Simulation summary

RuCl4(g) + 2/3 Al(CH3)3(g) → Ru(s) + 2/3 AlCl3(g) + 2 CH3Cl(g) by CCSD(T) with measured sublimation enthalpies → change in enthalpy on reaction, ΔH, at 298 K -4.42 eV
reaction of Mo(PF<sub>3</sub>)<sub>6</sub> gas with 12 NH<sub>3</sub> gas to form solid molybdenum, 6 N<sub>2</sub>(g), 6 PH<sub>3</sub>(g) and 18 HF(g) by ωB97M-V with measured sublimation enthalpies (remark: this method missed its lab check) → change in enthalpy on reaction, ΔH, at 298 K 18.30 eV